* low-density a-InGaZnO4 (ρ = 5.53 g/cm³), O atom (bonded to 3 Ga; 2.64 Å from the defect) at interstitial H (charge +1; as a hydroxyl; nearest metals Ga at 2.4 Å, In at 2.7 Å, Ga at 2.8 Å, Zn at 2.9 Å and Ga at 2.9 Å): HSE06 on r2SCAN geometries (remark: such values missed their lab check; a learned potential made the glass) NQCC C_Q for ¹⁷O 4.92 MHz
* In2O3 in the amorphous state, O atom (bonded to 4 In; 3.93 Å from the defect) at an O vacancy holding two H (charge +2; as one H on metal and a hydroxyl; the missing O was bonded to 4 In; nearest metals In at 2.1 Å, In at 2.5 Å, In at 2.8 Å, In at 2.9 Å and In at 3.5 Å): HSE06 on r2SCAN geometries (remark: such values missed their lab check; a learned potential made the glass) NQCC C_Q for ¹⁷O -2.80 MHz
* Ga2O3 in the amorphous state, O atom (of a hydroxyl; neighbours Ga at 1.89 Å (which has 4 O), Ga at 1.94 Å (5 O); H at 0.998 Å; 1.0 Å from the defect) at an O vacancy holding two H (charge +2; as one H on metal and a hydroxyl; the missing O was bonded to 3 Ga; nearest metals Ga at 1.8 Å, Ga at 1.9 Å, Ga at 2.2 Å, Ga at 2.8 Å and Ga at 2.9 Å): HSE06 on r2SCAN geometries (remark: such values missed their lab check; a learned potential made the glass) NQCC C_Q for ¹⁷O 4.85 MHz, EFG asymmetry parameter η 0.65
* amorphous Ga-Zn-O with Ga:Zn = 2:1, O atom (bonded to 2 Ga and 1 Zn at 1.81 to 2.00 Å), quenched sample no. 2, free of defects: r²SCAN (remark: such values missed their lab check; a learned potential made the glass; the sign means little, as η is near 1) NQCC C_Q for ¹⁷O -3.36 MHz, EFG asymmetry parameter η 0.96
* a-InGaZnO (In:Ga:Zn = 1:3:2), O atom (bonded to 1 In and 2 Ga at 1.86 to 2.19 Å), quenched sample no. 5, free of defects: LAK on r2SCAN geometries (remark: such values missed their lab check; a learned potential made the glass; the sign means little, as η is near 1) NQCC C_Q for ¹⁷O 2.28 MHz
* a-InGaZnO (In:Ga:Zn = 3:1:2), O atom (bonded to 1 In, 1 Ga and 1 Zn at 1.82 to 2.08 Å), quenched sample no. 3, free of defects: r²SCAN (remark: such values missed their lab check; a learned potential made the glass) NQCC C_Q for ¹⁷O 4.86 MHz, EFG asymmetry parameter η 0.65
* a-InGaZnO (In:Ga:Zn = 1:1:4), O atom (bonded to 2 In and 2 Zn; 2.60 Å from the defect) at an O vacancy holding one H (charge +1; as H on metal; the missing O was bonded to 1 In, 1 Ga and 1 Zn; nearest metals In at 1.8 Å, Zn at 2.5 Å, Ga at 2.6 Å, In at 3.2 Å and Zn at 3.4 Å): HSE06 on r2SCAN geometries (remark: such values missed their lab check; a learned potential made the glass) NQCC C_Q for ¹⁷O 3.30 MHz
* amorphous In-Ga-O with In:Ga = 3:1, O atom (bonded to 4 In at 2.08 to 2.38 Å), quenched sample no. 3, free of defects: HSE06 on r2SCAN geometries (remark: such values missed their lab check; a learned potential made the glass) NQCC C_Q for ¹⁷O 3.52 MHz
* amorphous In-Ga-Zn oxide (In:Ga:Zn = 2:2:1), O atom (bonded to 3 In at 2.06 to 2.10 Å), defect-free, quenched sample 1: HSE06 on r2SCAN geometries (remark: such values missed their lab check; a learned potential made the glass) NQCC C_Q for ¹⁷O 5.25 MHz
* amorphous In-Ga-Zn oxide (In:Ga:Zn = 4:1:1), O atom (bonded to 3 In; 3.09 Å from the defect) at an O vacancy holding two H (charge +2; as one H on metal and a hydroxyl; the missing O was bonded to 3 In and 1 Zn; nearest metals Zn at 1.9 Å, In at 2.1 Å, In at 2.2 Å, In at 2.4 Å and In at 3.6 Å): r²SCAN (remark: such values missed their lab check; a learned potential made the glass) NQCC C_Q for ¹⁷O 4.91 MHz, EFG asymmetry parameter η 0.56
* amorphous Ga-Zn-O with Ga:Zn = 1:5, O atom (bonded to 1 Ga and 2 Zn at 1.83 to 1.94 Å), quenched sample no. 2, free of defects: LAK on r2SCAN geometries (remark: such values missed their lab check; a learned potential made the glass) NQCC C_Q for ¹⁷O 4.51 MHz
* amorphous In-Ga-Zn oxide (In:Ga:Zn = 1:3:6), O atom (bonded to 1 Ga and 2 Zn at 1.83 to 1.94 Å), defect-free, quenched sample 3: HSE06 on r2SCAN geometries (remark: such values missed their lab check; a learned potential made the glass) NQCC C_Q for ¹⁷O 5.48 MHz